Calculated properties

SiC (F-43m), recoiling C atom, bonded to 4 Si, 184-atom cell at 0 K, kicked about 3° off [110], 33° from pointing at a bonded neighbour, on a line that passes 0.2 Å from the C atom 3.1 Å ahead, one trajectory after a recoil of 24.8 eV by r²SCAN molecular dynamics → displacement of the primary knock-on atom from its lattice site at 269.81 fs 1.91 Å
polar orthorhombic (Pca21) ZrO2 with Al on 12.5% of the cation sites and Ta on 12.5% of the cation sites, stress-free, one quasi-random Zr24Al4Ta4O64 cell, single domain, axis 1 the long one and 3 along the polarization as counted from fluorite by r²SCAN+rVV10 (remark: not checked against measurements) → thin-film piezoelectric coefficient d33,f along c, substrate-clamped -5.39 pm/V
reaction cyclo[C(CH2CH3)CH2CH2CHCH]* → EtCpH* + H* on Rh(211), EtCpH: 1-ethylcyclopentadiene by rev-vdW-DF2 → C-H bond length in the transition state (breaking bond) 1.47 Å, magnitude of the TS imaginary frequency with the slab atoms held fixed 809 cm-1, Bader charge on the adsorbate in the transition state (net) -0.03 e, ZPE correction to the forward barrier -0.14 eV
transition state of the gas-phase reaction CoCp(CO)2 + C6H5OH → Co(OC6H5)(CO)2 + CpH, triplet path; second reactant: a molecular model of a phenolic hydroxyl; surface modeled: an oxidised carbon mask, or a resist by ωB97X-D3(BJ) → absolute value of the imaginary frequency 911 cm-1, q_Hirshfeld (first reactant fragment) 0.19 e, total spin population on the atoms of the first reactant 1.96
step SiCl(ad) + H(ad) → HCl(ad) + Si(ad) on the Si termination of PtSi(011) in the b < a < c cell setting by r²SCAN+rVV10//rev-vdW-DF2 (remark: not checked against measurements) → ΔrE for separately adsorbed species 1.82 eV
single Cs atom on freestanding monolayer h-BN with one B vacancy, landing site, 71 atoms in the sheet supercell by r²SCAN+rVV10 → top filled electronic level, measured from the vacuum level on the side where the atom sits -4.87 eV, absolute LUMO level on the vacuum scale, atom side -2.79 eV
adsorbed ClF3 on amorphous SiO2 at an OH coverage of 4.1 groups per nm², molecular adsorption, coverage 0.69 nm⁻² by HSE06-D3//r²SCAN+rVV10 (remark: the same calculation in r2SCAN+rVV10 missed its lab check; one small patch, and a learned potential made the glass; the surface is metastable, as it has a lower form) → ΔE_ads (negative means binding) -0.58 eV
hydroxylated m-HfO2(-111) with terminal and bridging OH coverages of 2.3 and 2.3 nm⁻², surface Hf atom (bonded to 6 O, and to Ru of the adsorbate; 1.9 Å below the adsorbate-free surface's top heavy atom) beside the adsorbed product of the step O-H* + Ru(EtCp)2 → O-Ru(EtCp)* + EtCpH, at a coverage of 0.76/nm² by PBEsol ΔSCF on r²SCAN+rVV10 geometries (remark: its lab check passed, but had no case like this; its calibration, in a metal, may not carry over; the product may have lower forms; less sure for a transition metal in a compound) → Hf 4f7/2 core-electron binding energy (CEBE) from the adsorbate-free substrate's vacuum level on a scale anchored to one measured line 20.65 eV
SiHF3_ad → SiHF2_ad + F_ad on RhSi(011) (MnP-type, Si-terminated, axes b < a < c) by r²SCAN+rVV10//rev-vdW-DF2 (remark: the same calculation in rev-vdW-DF2 missed its lab check; only an estimate, as no saddle converged; the top lies below the separated reactants or products) → Ea from the adsorbed reactant -0.10 eV, Ea,app (from the gas-phase reactant) -0.40 eV
surface decomposition of CH2N* to HCN* + H* on the Al termination of θ-CuAl2(001) by harmonic transition-state theory on optB88-vdW//rev-vdW-DF2 (remark: the same calculation in rev-vdW-DF2 missed its lab check on barriers; the surface itself rearranges) → log10 of the forward rate coefficient in s⁻¹ at 200 °C 2.0, log10 of the forward rate coefficient in s⁻¹ at 300 °C 4.0, log10 of the forward rate coefficient in s⁻¹ at 400 °C 5.4, log10 of the reverse rate coefficient in s⁻¹ per surface site at 300 °C, for unit coverages of the reacting species 9.1
polar Pca2₁ ZrO2 containing Cr on 12.5% of cation sites together with compensating O-site vacancies on 3.12% of O sites, no applied stress, Zr28Cr4O62 quasirandom supercell (one configuration), homogeneous reversal via polar-spacer layer interchange by DFT-PBEsol (remark: not checked against measurements) → ferroelectric switching barrier 68.5 meV per formula unit, energy difference between the reversed and initial states at fixed dopant positions 36.9 meV per formula unit, Psp (half the switching charge along c) 43.2 μC/cm2
first transition state in the aqueous cleavage of the Si-Si bond of SiH2(OH)-Si(OH)3 (a cluster model of silicon) by water, 3 further explicit waters, in pure water, associative path; at this point: Si-O forms and H transfer by B3LYP-D4/C-PCM → r(Si–Si_leaving) 2.351 Å, absolute value of the imaginary frequency 168 cm-1, length of the partially formed Si-O bond 1.793 Å, bond angle between the attacking and departing groups 107 °
clean (111) facet of Cu, reaction HfCl4 → HfCl3* + Cl* at a full inhibitor layer of trichloro(propyl)silane (bound by Si(nPr)Cl3 → SiC3H7Cl2* + Cl*; 2.0 per nm²), less one molecule per cell,, cell footprint 1.48 nm² by r²SCAN+rVV10 → Bader partial charge on the reacting Cu atom in the transition-state structure 0.02 e, Bader partial charge on the reacting Hf atom in the transition-state structure 2.20 e, Bader partial charge on the reacting Cl atom in the transition-state structure -0.58 e
single Mn atom on freestanding graphene with an alternating N/O-substituted divacancy of 4 rim atoms by rev-vdW-DF2 on r²SCAN+rVV10 geometries (remark: not checked against measurements; leaving the opening costs more) → energy barrier for passing through the monolayer from the landing site 0.26 eV
clean (0001) facet of Ru, reaction C6H17N2Si* + NH3 → SiMe2(NMe2)2 + NH2* at a full inhibitor layer of bis(dimethylamino)dimethylsilane (bound by SiMe2(NMe2)2 → SiC6H17N2* + ½ H2; 1.9 per nm²), cell footprint 1.57 nm² by r²SCAN+rVV10 (remark: the reference surface relaxed to a lower form) → H–C separation at the saddle point for the bond that forms 1.35 Å, dTS(N–H) of the bond cleaved in the reaction 1.36 Å, dTS(C–Ru) of the bond cleaved in the reaction 2.49 Å, shorter of the two scissile nitrogen–ruthenium bond distances at the transition state 2.33 Å, nitrogen–ruthenium distance in the transition state for the longer of the two such bonds broken in the reaction 2.35 Å, minimum possible magnitude of the transition state's imaginary frequency 1325 cm-1
gaseous AsF3, name: arsenic trifluoride by ωB97M-V//ωB97X-D3(BJ) → E(cation//cation) − E(cation//neutral) -0.47 eV
CHCHCCHCH + O → CHCHCCHC + OH reaction with all species adsorbed on Ni(111) by rev-vdW-DF2 (remark: not checked against measurements) → ΔrE for separately adsorbed species 0.32 eV
Cl on O's site in amorphous InGaZnO4 of low density (4.75 g/cm³), at an O site originally bonded to Zn at 1.95 Å, Zn at 2.00 Å, Zn at 2.05 Å, In at 2.06 Å by DFT-HSE06 (remark: a learned potential made the glass; not checked against measurements; one site in one model; includes a lasting rearrangement of the glass) → E_CBM - E(+/-) -0.14 eV
clean TiN(100) versus amorphous Al2O3 with a surface OH density of 7.2 per nm², initial uptake of MoO2Cl2 after the inhibitor butyltrihydroxysilane (100 Pa; a layer with a one-molecule gap in each cell wherever it stays), precursor gas at 10 Pa by transition-state theory on optB88-vdW//r²SCAN+rVV10 (no better than guessing on published processes) (remark: r2SCAN+rVV10 missed its lab check on sticking probabilities; first steps on ideal surfaces, not a film's selectivity; one patch of a glass that a learned potential made; the limits are for a further step that takes 1 s or no time; the slab has a lower form; this approach missed its lab check on selectivity; uptake on Al2O3 may be too high; uptake on TiN(100) is rough) → lower bound on log₁₀(r_TiN(100)/r_Al2O3) at 250 °C -4.8, lower bound on log₁₀(r_TiN(100)/r_Al2O3) at 400 °C -7.8, upper bound of the log10 uptake-rate ratio of TiN(100) to Al2O3 at 250 °C -2.2, upper bound of the log10 uptake-rate ratio of TiN(100) to Al2O3 at 400 °C -2.6
Al at the Ru(0001)/bcc Ta(110) coincidence interface, one impurity atom per 0.76 nm², near-coincidence match of 6:5 surface cells, in-plane rotation 19.5°, misfit accommodated by straining the tantalum 0.2% and -1.8% by DFT-r2SCAN (remark: this method missed its lab check; an idealized interface, with no sites tried inside the Ta; the conductor would break within itself first) → change in Griffith work of interfacial separation per solute atom (Rice-Wang, negative if embrittling), solute on the tantalum fracture surface 0.84 eV, solute-induced change in work of separation, with the solute on the Ta side after fracture 0.18 J/m^2
non-polar orthorhombic (Pbcn) HfO2 with Ga on 18.8% of the cation sites and compensating vacancies on 4.69% of the O sites, stress-free, one quasi-random Hf26Ga6O61 cell by DFT-PBEsol (remark: not checked against measurements) → calculated energy band gap (counting any defect levels) 3.6 eV
MgO (Fm-3m), interstitial P, charge +3, no free-carrier scattering by HSE06 (partly with r²SCAN force constants) + T-matrix and Boltzmann transport (remark: the same calculation in r2SCAN missed its lab check on dopants that give free carriers; the defect's scattering is probably a little low) → defect density threshold for 10% suppression of κph at room temperature 1.1e+19 cm⁻³, defect density threshold for 50% suppression of κph at room temperature 1.4e+20 cm⁻³
Ti-substituted Pca2₁ ZrO2, 3.12% of cation sites, σ = 0, single SQS configuration, Zr31TiO64 by DFT-r2SCAN (remark: not checked against measurements) → isotropic aggregate bulk modulus, (KV + KR)/2 186 GPa, GH 102 GPa
thermal ALD of Mo on Mo(321) from MoCl4, then CH3OH, doses: 10 Pa for 2 s then 100 Pa for 10 s, with 5 s purges by a mean-field microkinetic model on RPBE//rev-vdW-DF2 (worse than guessing on published processes) (remark: this model missed its lab check; every site acts as a step edge in the model; saturation is unsure, as dense layers rebuild the surface; no growth of Mo; that may be false, as this functional puts deposition too far uphill) → net Mo deposition per ALD cycle at 100 °C 0.00 atoms/nm², net Mo deposition per ALD cycle at 200 °C 0.00 atoms/nm², net Mo deposition per ALD cycle at 300 °C -0.10 atoms/nm²
β-Ga2O3, missing oxygen atom next to substitutional carbon on the oxygen site, +2 charge state, on two oxygen sites, the first with 4 gallium neighbors at 1.87–2.08 Å, the second with 3 at 1.84–1.94 Å by DFT-r2SCAN (remark: such values missed their lab check) → initial-state shift in O 1s core-electron binding energy (ΔCEBE) from its perfect-crystal value, for a single atom 1.8 Å from the defect center 2.77 eV, initial-state shift in O 1s core-electron binding energy (ΔCEBE) from its perfect-crystal value, for a single atom 2.5 Å from the defect center 0.81 eV, initial-state shift in O 1s core-electron binding energy (ΔCEBE) from its perfect-crystal value, for a single atom 2.7 Å from the defect center 0.29 eV, initial-state shift in O 1s core-electron binding energy (ΔCEBE) from its perfect-crystal value, for a single atom 2.9 Å from the defect center 1.02 eV, initial-state ΔEB(O 1s), defective minus perfect crystal, for a single atom 3.4 Å from the defect centre (lower signed value of 2 site types there) 0.54 eV, initial-state O 1s core-level shift (CLS, binding-energy scale) from pristine bulk for one atom in the shell 3.4 Å from the defect center, higher in value of the shell's 2 site classes 0.79 eV
β-Si3N4(0001) with 6.0 NH2 and 6.0 NH per nm², Cl atom (bonded to Hf) of intact adsorbed HfCl4, coverage 0.67 per nm² by r²SCAN+rVV10 → Cl-Hf bond distance 2.35 Å, height relative to the topmost heavy atom of the surface before adsorption 4.7 Å
the aqueous cleavage of the Hf-O bond of Hf(OH)3-OHf(OH)3 (a cluster model of HfO2) by Cl⁻, 3 further explicit waters, etchant at 1 mol/L, a path on which the metal first binds the new group by ωB97M-V/C-PCM//B3LYP-D4 (remark: this method missed its lab check; the metal has fewer neighbors than in many solids, so may react far more easily than its film; the metal may hold too few waters; ωB97M-V's barriers on metals are below measured ones; forms with a further bridge, which can be much lower, were left out) → overall free-energy barrier ΔG‡ (25 °C, largest climb from the reactants or any earlier minimum) 72.2 kJ mol⁻¹, log10 of the Eyring rate constant per bond (s⁻¹) at 25 °C and 1 M etchant 0.1
gas-phase dissociative ionization e⁻ + BMe(AsH3) → BMe⁺ + AsH3 + 2 e⁻ by r²SCAN-D4//ωB97X-D3(BJ) (remark: not checked against measurements; a ground state's spin is unsure) → thermochemical reaction threshold ΔE(0 K) 8.53 eV
gaseous As(OMe)2, name: dimethoxoarsenic by ωB97M-V without VV10//ωB97X-D3(BJ) (remark: not checked against measurements) → isotropic static electronic polarizability 9.71 Å³
splitting of Pt(CH3)2* into co-products Pt(CH3)* and CH3* on the (111) face of platinum by r²SCAN+rVV10//rev-vdW-DF2 (remark: this method puts whole depositions too far uphill) → ΔrE for separately adsorbed species -0.14 eV
amorphous In-Ga-Zn-O (In:Ga:Zn = 10:1:1), In atom (bonded to 6 O; 3.03 Å from the defect) at interstitial H (charge +1; as a hydroxyl; nearest metals In at 2.6 Å, In at 2.7 Å, In at 2.7 Å, Ga at 2.9 Å and In at 3.0 Å) by LAK on r²SCAN geometries (remark: such values missed their lab check, which had only other elements; a learned potential made the glass) → ¹¹⁵In quadrupolar coupling constant C_Q 199 MHz
rutile TiO2 with 2 Al for Ti and 1 O vacancy in 24 formula units, lowest arrangement found, stress-free by DFT-PBEsol (remark: not checked against measurements) → energy relative to 0.917 rutile TiO2 + 0.042 corundum Al2O3 67.4 meV per formula unit